DFT results

Within our DFT code (PBE) with saddles, 2 nm thick TiN with Σ5(210) grain boundaries decorated with both Y and S is found to have a log10 TTF (hours) of -0.23, a Cu solution energy of 0.582 eV, an activation energy for copper migration of 0.832 eV and a GB energy of 0.538 J m⁻².
Within PBE, a (111) slab of SrAu [Pm-3m, cubic] is found to have a surface energy per unit area of 0.5 J m⁻².
The (100) surface of LiLa2Os [Fm-3m] was studied in r²SCAN+rVV10, where its work function Φ equals 2.8 eV.
Within r²SCAN, a (001) slab of Fe2AlSi3 [P4/nmm, tetragonal] (remark: on (001), nearest to Al and Si) is found to have an EFS(H2 dissociation, adjacent fragments, r²SCAN) of -1.39 eV.
Within r²SCAN, LiIn(CN2)2 [Pbcn, orthorhombic] is found to have a crystallographic density Dx of 3.54 g/cm³, a signed distance to the hull of all other phases (positive above) of -23 meV atom⁻¹ and an energy of cohesion of 5.09 eV atom⁻¹.
A (100) slab of alpha-RhBi2 was studied in RPBE, where its energy of oxygen adsorption with the revised Perdew–Burke–Ernzerhof (RPBE) functional equals 1.26 eV, its adsorption energy of CO calculated with the RPBE functional equals -1.33 eV and its O adsorption energy minus CO adsorption energy (RPBE) equals 2.59 eV.
Within RPBE, a (11-20) slab of Mo2TcC3 [P-62m, hexagonal] is found to have a RPBE energy barrier for dissociative chemisorption of N2(g) of 0.81 eV, a RPBE energy barrier for N2 dissociation from the molecularly adsorbed state of 1.29 eV, a RPBE transition-state energy for N2 dissociation of 0.81 eV, a ΔE_ads of undissociated N2 at the RPBE level of -0.48 eV and an E_ads(dissociated N2, adjacent fragments, RPBE) of -0.66 eV.
Within HSE (33% exact exchange) defect energies in mass action, GaAs, doped with 10^16.85 cm⁻³ Mg, grown at 580 °C with anion share 0.35 and 10^−1 bar of hydrogen, annealed at 550 °C is found to have a base-10 logarithm of the hole concentration per cm³ of 16.83 and a supersaturation in energy terms of -0.313 eV.
SnS, doped with 10^19.82 cm⁻³ Na, grown at 500 °C with anion share 1 and 10^−2.5 bar of hydrogen, annealed at 275 °C was studied in VASP (PBEsol with hybrid band edges) (remark: hydrogen from H2 or its compound with the anion, whichever gives it the lower chemical potential), where its base-10 logarithm of the hole concentration per cm³ equals 19.83, its log10 of the compensating charge concentration in cm⁻³ equals 14.22, its log₁₀ of the solute saturation concentration in cm⁻³ equals 20.23 and its supersaturation in energy terms equals -0.157 eV.
H in an interstitial position in ThCoGe3 [I4mm, tetragonal] was studied in r²SCAN, where its binding energy Eb of one inserted H atom equals -0.65 eV, its ΔV on adding one H atom equals 4.1 Å3 and its difference in total cell magnetic moment (with minus without one interstitial H atom) equals 0.00 Bohr magnetons.
Measurements on Mg2Pb (Fm-3m) find a density of 5.1 g/cm³ (antifluorite). antifluorite dimagnesium plumbide was studied in PBE, where its crystallographic density Dx equals 5.12 g/cm³, its signed distance to the hull of all other phases (positive above) equals -1 meV atom⁻¹, its energy of cohesion equals 2.04 eV atom⁻¹ and its density of states at the Fermi level equals 0.10 per eV per atom.
Within r²SCAN+rVV10, CrGa4 [Im-3m, cubic] is found to have a net magnetic moment μ of 0.0 μ_B/atom.
Ca4PtO6 [C2/m, monoclinic] was studied in r²SCAN, where its signed distance to the hull of all other phases (positive above) equals 27 meV atom⁻¹.
half-Heusler TiFeSb was studied in r²SCAN, where its atomic volume equals 18 A^3/atom.
BaAl2 [P6/mmm, hexagonal] was studied in PBE, where its atomic volume equals 31 A^3/atom.
Within r²SCAN, Chevrel phase MgMo6S8 is found to have a crystallographic density Dx of 5.20 g/cm³, a signed distance to the hull of all other phases (positive above) of 31 meV atom⁻¹, an energy of cohesion of 4.83 eV atom⁻¹ and a density of states at the Fermi level of 0.61 per eV per atom.